First-principles data

Q: What does optB88-vdW give for the CsCl-type RuSi(110) surface (film thickness 10.2 Å)?
A: The work function is 5.31 eV.

Q: What does RPBE give for the CsCl-type CaCd(110) surface (film thickness 16.0 Å)?
A: The work function is 2.13 eV.

Task: estimate the DFT-PBE result for the hcp Ru(10$\bar{1}$0) surface (film thickness 7.1 Å).
Answer: work function 4.80 eV
In experiments on it, the work function is 4.6 eV (single crystal, (10-10) face, recommended from several methods).

Task: estimate the DFT-PBE result for the Nb1 O4 Ti1(010) surface (space group Cmmm) (film thickness 10.2 Å).
Answer: work function 4.25 eV

Task: estimate the DFT-PBE result for the Cd1 Pb3 Rh2(110) surface (space group Fmm2) (film thickness 5.0 Å) (remark: doubtful).
Answer: work function 3.94 eV

Q: What does DFT-PBE give for the C2 Si1 W1(11$\bar{2}$0) surface (space group P3m1) (film thickness 9.3 Å)?
A: The work function is 4.55 eV.

Q: What does DFT-PBE give for the O3-NaCoO$_{2}$(11$\bar{2}$0) surface (space group R$\bar{3}$m) (film thickness 5.9 Å)?
A: The work function is 3.39 eV.

Task: estimate the DFT-PBEsol result for the (010) surface of TaWMo (space group Amm2) (6.8 Å film).
Answer: work function 4.86 eV

Q: What does r2SCAN+rVV10 give for the Rh1 Ru1(001) surface (space group C2/m) (film thickness 16.5 Å)?
A: The work function is 5.09 eV.

Q: What does DFT-PBEsol give for an As atom occupying a S lattice site (next to 1 Nb and 2 Ta) in a sheet of Nb1 S8 Ta3 (1 out of 24)?
A: The work function is 5.95 eV.

Q: What does DFT-PBE give for the Mo1 Nb1 W1(100) surface (space group Fmm2) (film thickness 4.8 Å)?
A: The work function is 3.45 eV.

Q: What does DFT-r2SCAN give for an As atom occupying a Se lattice site in a sheet of S1 Se1 Sn1 (As doping level: 14.3%) (remark: doubtful)?
A: The work function is 6.08 eV.